Computed values

Formula & Space group & Case & Functional & Remark & Result \\
\hline
NiRu & P4/mmm & - & GGA-PBE & - & density of states within about 0.2 eV of the Fermi level 1.267 states/eV per atom; mean Fermi velocity 4.037 10⁵ m/s \\
2H-NbS2 & P63/mmc & at 6 GPa & PBE+D3(BJ) & - & density of states within about 0.2 eV of the Fermi level 0.833 states/eV per atom \\
copper gallium sulfide & P3m1 & -3% biaxial strain in the (0001) plane & PBE+D3 & doubtful & density of states within about 0.2 eV of the Fermi level 0.086 states/eV per atom \\
HfTiSe$_{4}$ & P$\bar{3}$m1 & - & r2SCAN+rVV10 & - & density of states within about 0.2 eV of the Fermi level 0.119 states/eV per atom \\
Pt$_{3}$NiGe$_{2}$Si$_{2}$ & Pm & - & GGA-PBEsol & - & density of states within about 0.2 eV of the Fermi level 0.273 states/eV per atom \\
Nb2CN & P-3m1 & -1% biaxial strain in the (0001) plane & GGA-PBE & - & density of states within about 0.2 eV of the Fermi level 0.392 states/eV per atom \\
B2 TiRh & Pm-3m & - & AM05 & - & density of states within about 0.2 eV of the Fermi level 1.355 states/eV per atom; mean Fermi velocity 3.564 10⁵ m/s \\
GeSi$_{3}$C$_{3}$Sn & Cm & -0.5% biaxial strain in the (100) plane & r²SCAN & - & density of states within about 0.2 eV of the Fermi level 0.080 states/eV per atom; energy relative to the unstrained cell 0.874 meV/atom; mean in-plane stress, positive in tension -1.911 GPa \\
K$_{4}$Cd$_{2}$CS$_{2}$ & P4/mmm & at 0.5 GPa & GGA-PBEsol & - & density of states within about 0.2 eV of the Fermi level 0.498 states/eV per atom \\
VAlO$_{3}$ & R$\bar{3}$ & -4.5% biaxial strain in the (0001) plane & optB86b-vdW & - & density of states within about 0.2 eV of the Fermi level 0.343 states/eV per atom; spin polarisation near the Fermi level -90.72 %; largest spin moment on one atom 0.866 μB \\
Co$_{2}$NiCu & Pmm2 & -3.6% biaxial strain in the (001) plane, other dimensions held & GGA-PBE & - & density of states within about 0.2 eV of the Fermi level 0.963 states/eV per atom; mean Fermi velocity 2.705 10⁵ m/s; spin polarisation near the Fermi level -66.84 %; largest spin moment on one atom 1.578 μB \\
TiCoGe & P$\bar{6}$2m & +1.5% biaxial strain in the (0001) plane & GGA-PBEsol & - & density of states within about 0.2 eV of the Fermi level 0.958 states/eV per atom; spin polarisation near the Fermi level 4.87 %; largest spin moment on one atom 0.178 μB \\
PdNi & R$\bar{3}$m & - & GGA-PBE & - & density of states within about 0.2 eV of the Fermi level 1.621 states/eV per atom; mean Fermi velocity 2.803 10⁵ m/s; spin polarisation near the Fermi level -78.20 %; largest spin moment on one atom 0.827 μB; energy relative to the C2/m structure 31.30 meV/atom \\
HfTiN$_{2}$ & P4/mmm & - & revPBE & - & density of states within about 0.2 eV of the Fermi level 0.395 states/eV per atom; mean Fermi velocity 7.620 10⁵ m/s \\
TiSTe & - & 2D sheet, +1.5% uniaxial strain in its plane, at right angles to a shortest lattice vector & rSCAN & - & density of states within about 0.2 eV of the Fermi level 0.247 states/eV per atom \\
HfTaW$_{4}$ & F$\bar{4}$3m & on the lattice of HfZrW4 & GGA-PBE & - & density of states within about 0.2 eV of the Fermi level 0.468 states/eV per atom \\
Ge2N2O & I4/mmm & at 4.5 GPa & MS2 & - & density of states within about 0.2 eV of the Fermi level 0.079 states/eV per atom \\
α-ThSi2-type lanthanum disilicide & - & +6.75% shear strain between [110] and [001] & WC & - & density of states within about 0.2 eV of the Fermi level 0.476 states/eV per atom \\
In$_{2}$Ga$_{2}$SbBi$_{3}$ & Pm & - & GGA-PBEsol & doubtful: the k-mesh, or the interpolation on it, may be too coarse & density of states within about 0.2 eV of the Fermi level 0.253 states/eV per atom \\
NbWMo & P3m1 & at 2 GPa & r²SCAN & - & density of states within about 0.2 eV of the Fermi level 0.460 states/eV per atom; mean Fermi velocity 8.095 10⁵ m/s \\
TaMoCo$_{6}$ & P4/mmm & +1.5% biaxial strain in the (001) plane & GGA-PBE & - & density of states within about 0.2 eV of the Fermi level 0.870 states/eV per atom; spin polarisation near the Fermi level -3.10 %; largest spin moment on one atom 0.401 μB; energy relative to the unstrained cell 5.648 meV/atom; mean in-plane stress, positive in tension 5.146 GPa \\
Ag$_{3}$Cu$_{3}$Sn$_{2}$ & Pm & +2% uniaxial strain along [001] & GGA-PBE & - & density of states within about 0.2 eV of the Fermi level 0.260 states/eV per atom; energy relative to the unstrained cell 0.855 meV/atom; uniaxial stress, positive in tension 0.755 GPa \\
KRbCu$_{2}$O$_{3}$ & R$\bar{3}$m & at 3 GPa & LDA & - & density of states within about 0.2 eV of the Fermi level 0.509 states/eV per atom \\
AuBiH$_{4}$ & Cmmm & at 4.5 GPa & LDA & doubtful: the k-mesh, or the interpolation on it, may be too coarse & density of states within about 0.2 eV of the Fermi level 0.205 states/eV per atom \\
SrCu$_{2}$As$_{2}$ & P$\bar{3}$m1 & +2.4% biaxial strain in the (0001) plane & r²SCAN & - & density of states within about 0.2 eV of the Fermi level 0.718 states/eV per atom; energy relative to the unstrained cell 5.054 meV/atom; mean in-plane stress, positive in tension 1.368 GPa \\
NbSnS$_{2}$Se$_{2}$ & P2/m & - & r²SCAN & - & density of states within about 0.2 eV of the Fermi level 0.416 states/eV per atom \\
L12 yttrium trialuminide & - & - & LDA & - & density of states within about 0.2 eV of the Fermi level 0.296 states/eV per atom; shear modulus (Hill average) 67.94 GPa; Young's modulus (Hill average) 160.8 GPa; elastic constant C11 172.1 GPa; elastic constant C12 40.97 GPa; elastic constant C44 69.56 GPa \\
rhombohedral Cr2Se3 & R-3 & -1.2% biaxial strain in the (0001) plane & r²SCAN & doubtful & density of states within about 0.2 eV of the Fermi level 0.070 states/eV per atom; spin polarisation near the Fermi level 96.74 % \\
rock salt lanthanum monotelluride & Fm$\bar{3}$m & - & PW91 & - & density of states within about 0.2 eV of the Fermi level 0.727 states/eV per atom; mean Fermi velocity 6.157 10⁵ m/s \\
Hf$_{2}$Zr$_{2}$WC$_{5}$ & R$\bar{3}$m & +0.5% biaxial strain in the (0001) plane & GGA-PBEsol & - & density of states within about 0.2 eV of the Fermi level 0.231 states/eV per atom; energy relative to the unstrained cell 0.984 meV/atom; mean in-plane stress, positive in tension 2.652 GPa \\
antiperovskite Sc$_{3}$InB & - & at 12 GPa & AM05 & - & density of states within about 0.2 eV of the Fermi level 1.091 states/eV per atom \\
silicon carbide & Cm & - & r²SCAN & - & density of states within about 0.2 eV of the Fermi level 0.207 states/eV per atom \\